Calculations on Ca2Na2SeTeF2 (P4mm) with r2SCAN+rVV10 yield a harmonic average of the effective mass of holes over crystal directions of 0.663 mₑ.
Calculations on Na2Au2Se3S (Amm2) with DFT-r2SCAN yield a harmonic average of the effective mass of holes over crystal directions of 0.827 mₑ.
With r2SCAN+D4, we obtain for BrIOSr2 (C2/m) (remark: doubtful) a harmonic average of the effective mass of holes over crystal directions of 3.527 mₑ.
With DFT-PBEsol, we obtain for the beryllium zinc cadmium selenide BeZn2CdSe4 (P-42m) a harmonic average of the effective mass of holes over crystal directions of 0.262 mₑ, a polycrystalline shear modulus in the Voigt-Reuss-Hill approximation of 27.55 GPa, a VRH Young's modulus of 72.32 GPa, a maximum phonon frequency at Γ (simulation cell) of 448.6 cm⁻¹, an enthalpy of mixing ΔH_mix from the P-43m end members BeZn3Se4 and BeCd3Se4 of 13.58 meV/atom and an isotropic Poisson ratio (VRH) of 0.312.